DFT results

An In atom (bonded to 5 O at 2.04 to 2.32 Å) in amorphous In-Zn oxide (In:Zn = 2:1) (defect-free, quenched sample 7) was studied in r²SCAN with semicore states (remark: such values missed their lab check, which had only other elements; a learned potential made the glass), where its QCC C_Q for In-115 equals 295 MHz.
Within optB88-vdW on rev-vdW-DF2 geometries, an ordered monolayer of the phosphonic acid C7H9O3P (R-PO(OH)2 → RPO3H* + H*, R = benzyl, H* on a surface anion) on rutile SnO2, clean (110) surface (grafting density 4.66 molecules/nm², 2 per simulation cell) (remark: not checked against measurements; sensitive to the slab's thickness; not every molecule is bonded to the surface; a proton has passed between the heads, so the equation gives their average form) is found to have a per-molecule reaction energy ΔEr (from the uncoated surface and gaseous reactant, ΔEr < 0 favorable) of -3.12 eV.
Within DFT (r2SCAN), N on P's site next to a vacancy of Ga in zinc-blende GaP (F-43m) (charge -3, C3v symmetry, local vibrational mode: the highest of 2, 2-fold degenerate) is found to have a Δω_harm (¹⁴N → ¹⁵N at the defect N) of -19.9 cm^-1.
Within hybrid DFT (HSE06), a defect pair of substitutional hafnium on the aluminum site and an oxygen-site vacancy in alpha-Al2O3 (R-3c) (lowest-energy configuration for each charge state) (remark: the spin is unsure; the supercell may bias an open shell's anisotropy; not checked against measurements) is found to have a Fermi level above EV at which the stable charge state changes between 0 and -1, for a hydrostatic volume change of -1.5% of 6.628 eV, a Fermi level above EV at which the stable charge state changes between 0 and -1, for a hydrostatic volume change of +1.5% of 6.519 eV, a (0/-1) charge transition level above the VBM at -2% biaxial strain in the (001) plane of 6.652 eV, a (0/-1) charge transition level above the VBM at +2% biaxial strain in the (001) plane of 6.309 eV, a thermodynamic transition level (0/-1) relative to the valence band maximum, uniaxial stress along [100] giving -1% strain, energetically preferred orientation of 6.568 eV and a thermodynamic transition level (0/-1) relative to the valence band maximum, uniaxial stress along [100] giving +1% strain, energetically preferred orientation of 6.505 eV.
The 21 O atoms (those within 4 Å of the defect) at an O vacancy with one H 4.0 Å away (charge +1; as H on metal; the missing O was bonded to 1 In and 2 Zn; the metals nearest to the vacant site are Zn at 1.8 Å, In at 2.2 Å, Zn at 2.3 Å, In at 2.8 Å and Ga at 3.1 Å) in non-crystalline InGaZnO4 formed by cooling at 270 kelvin per picosecond was studied in DFT (r2SCAN) (remark: not checked against measurements; a learned potential made the glass; includes a lasting rearrangement of the glass; without the cell's charged background, about 0.2 eV higher per unit of positive charge), where its average O 1s XPS binding-energy shift (initial-state approximation, referenced to the same atoms without the defect) equals 0.10 eV.
Within DFT (r2SCAN), the fcc Ir(111) / about 10 Å of melt-quenched Ti3SiN4 / fcc Ir(111) junction (the lowest in energy of 3 small samples, listed from the bottom up, close-packed rows parallel, the two leads aligned) (remark: this method missed its lab check; a learned potential made the glass; the film has at least partly crystallized; it has moments that may be an artifact) is found to have a lowest unrelaxed work of separation among the cuts of 3.95 J m⁻², a relaxed separation work at the cut weakest under rigid separation of 3.69 J m⁻², a rigid work of adhesion of the bottom Ir/Ti3SiN4 interface of 5.29 J m⁻² and an unrelaxed separation work between the Ti3SiN4 and the overlying Ir of 4.51 J m⁻².
An In atom (bonded to 5 O; 3.95 Å from the defect) at an O vacancy (charge 0; the missing O was bonded to 2 In and 1 Ga; nearest metals In at 1.7 Å, Ga at 1.8 Å, In at 2.6 Å, Zn at 3.7 Å and Ga at 3.8 Å) in amorphous indium gallium zinc oxide with an atomic ratio of In:Ga:Zn = 10:1:1 was studied in LAK on r²SCAN geometries (remark: such values missed their lab check, which had only other elements; a learned potential made the glass), where its QCC C_Q for In-115 equals -187 MHz.
Within transition-state theory on r²SCAN+rVV10, one HF molecule in vitreous GeO2 (at one cell's bottleneck, in a ring of 11 Ge and 11 O atoms, centred 2.02 Å from the nearest atom of the undisturbed glass, closest contact H to O 1.41 Å) (remark: not checked against measurements; a learned potential made the glass; may hold only below about 10^1 Pa; uncertain by an order of magnitude or more; a real film may be far more permeable) is found to have a log_10 of the 25 °C dilute-gas permeability through that cell, expressed in mol s⁻¹ m⁻¹ Pa⁻¹ of -18.9.
A defect pair of substitutional titanium on the gallium site and a gallium-site vacancy in β-Ga2O3 (C2/m) (charge -2, on the Ga site with 4 O at 1.84 to 1.87 Å, atom: O with 3 Ga at 1.89 to 1.94 Å, 2.0 Å from the defect) was studied in PBEsol ΔSCF on r²SCAN geometries (remark: such values missed their lab check), where its O 1s binding energy shift with respect to the corresponding site in the pristine bulk equals -1.84 eV and its O 1s BE shift referenced to the mean over O sites in the pristine host equals -1.73 eV.
Within harmonic transition-state theory on r²SCAN+rVV10//rev-vdW-DF2, the reaction MoO2I2* → MoO2I* + I* on Mo(110) precovered with 10.7 H per nm² (1.12 nm² cell) (remark: the same calculation in rev-vdW-DF2 missed its lab check on clean surfaces' barriers; may be too fast, as any rise to the separated fragments isn't counted) is found to have a log10 of the reactive sticking coefficient at 300 °C, neglecting site blocking by the layer of 0.0.
The ligand transfer F* + SiBr(CH3)3 → Br* + SiF(CH3)3, which hands Br to a top Li atom (originally bonded to 5 F) on (100) facet of LiF (A = 1.18 nm² per surface cell) was studied in ωB97M-V//r²SCAN+rVV10 (remark: r2SCAN+rVV10 missed its lab check on barriers), where its activation energy Ea, referenced to the adsorbed state equals 1.31 eV, its transition state energy with respect to the separated reactants equals 0.99 eV and its energy barrier of the back reaction from the adsorbed products equals 0.74 eV.
The reaction Zn* + 2 F* + 2 Hhfac(g) → Zn vacancy + Zn(hfac)2(g) + 2 HF(g) at a top Zn atom (originally bonded to 5 F) on (101) facet of ZnF2 (A = 1.32 nm² per surface cell) was studied in r²SCAN+rVV10 (remark: this method missed its lab check on which materials etch; a structure isn't fully relaxed), where its energy change of the overall reaction per etched atom equals 2.39 eV.